Crystal  Space group  System  Functional  Remark  Result  observed
AuF4Li  C2/m  -  r2SCAN meta-GGA  doubtful: two programs disagree under PBEsol  cell parameter along the c axis 3.481 angstrom  -
BaCaS4Sr2  P2/m  -  AM05  -  cell volume per atom 27.3 Å3/atom  -
MgSe3TeZn3  P3m1  -  WC  -  elastic constant C33 103.2 GPa; elastic constant C44 17.68 GPa; Poisson's ratio (Voigt–Reuss–Hill average) 0.326; longitudinal sound velocity vl (polycrystalline) 4.160 km/s; aggregate shear-wave velocity VS 2.113 km/s; Debye temperature from elastic wave velocities 242.3 K  -
Cd4S3Te  Cm  -  N12  -  min. optical phonon freq. at Γ (imag. as negative) 33.67 cm⁻¹  -
beta-Ca3N2  -  -  PET-OMAD-S (machine-learned potential)  -  isotropic average of the lattice thermal conductivity tensor at 300 K 5.750 W/(m·K); lattice contribution to the thermal conductivity normal to the c axis at 300 K 5.499 W/(m·K); κL,c(300 K) 6.251 W/(m·K); κl,avg (300 K, no isotope scattering) 5.797 W/(m·K)  -
Al2B4N5Sb  R3  on the lattice of Al2B4N5As  r2SCAN meta-GGA  -  mean nearest-neighbour (NN) spacing 1.643 angstrom; average nearest-neighbor distance at the 3-coordinate Sb site 2.117 angstrom  -
TaW6  R-3m  -  HSE12s  -  average DOS within approximately ±0.2 eV of the Fermi level 0.265 states/eV per atom  -
Au2CuGeLa4  Pmm2  -  DFT (PBEsol)  -  mean Cu–neighbor distance (9 nearest neighbors) 3.051 angstrom  -
AlGa3NSb3  Pm  -  r2SCAN meta-GGA  -  cell volume per atom 23.2 Å3/atom  -
InRb2S4Sc  P-3m1  -  r2SCAN meta-GGA  -  min. optical phonon freq. at Γ (imag. as negative) 48.50 cm⁻¹; ⟨ε∞⟩ 5.058; isotropically averaged refractive index n(λ → ∞) 2.249; refractive index difference ne − no -0.277  -
AgScSe3Zn  Cm  -  r2SCAN+D3(BJ)  -  calculated VBM–CBM gap 1.75 eV  -
AlBCu2Se4  I-4  uniaxial strain ∥ [001]: +3%, transverse dimensions constant  vdW-DF3-opt1  -  calculated VBM–CBM gap 1.14 eV  -
KLi2RbSe2  P4mm  (110) biaxial strain, ε∥ = +3%, ε⊥ = 0  HSE06 hybrid DFT  -  calculated VBM–CBM gap 3.08 eV  -
Mg4N6NbTa  C2  -  PET-OMAD-S (machine-learned potential)  -  E_form -1.17 eV atom⁻¹  -
CHfW  P31m  -  r2SCAN meta-GGA  -  E_form -0.47 eV atom⁻¹  -
Ca2ICl3  Cm  -  DFT-LDA  doubtful: it includes the strain energy of another functional's geometry  E_form -2.43 eV atom⁻¹  -
CN3TaW3  Pmm2  -  DFT (PBEsol)  -  compression modulus 397 GPa  -
O6Ru2Sr  P-31m  (10-10) in-plane biaxial strain of +0.8%  HISS  doubtful: the cells may differ in a second way, such as a distortion that only some of them made, so their differences needn't come from the stated change  E_strain -51.94 meV per atom; average of the two in-plane principal stresses (tension taken as positive) -0.905 GPa  -
LaMg2Se6Ta  R-3  -  r2SCAN meta-GGA  without LO-TO splitting  highest optical phonon frequency at Γ 242 cm⁻¹  -
MgZn4Te5  I-4m2  -  HSE06 hybrid DFT  -  compression modulus 45 GPa  -
GeIKO6  P312  [1-100] axis strained uniaxially by +1.2%  r2SCAN+D3(BJ)  -  calculated Eg^dir 3.543 eV  -
B2 AlPd  Pm-3m  -  r2SCAN meta-GGA  -  a-axis lattice constant 3.052 angstrom; crystallographic density Dx 7.790 g/cm^3; mean nearest-neighbour (NN) spacing 2.643 angstrom; mean Al–neighbor distance (8 nearest neighbors) 2.643 angstrom  a = 3.036 Å (CsCl type, high-temperature phase), density 7.812 g/cm³ (cubic, phase stable above 1128 K, X-ray)
Sr2AuNi2  Immm  -  DFT (PBEsol)  -  compression modulus 66 GPa  -
MgInAlS4  I-4  -  r2SCAN meta-GGA  -  ⟨ε∞⟩ 4.466; isotropically averaged refractive index n(λ → ∞) 2.113; refractive index difference ne − no 0.025  -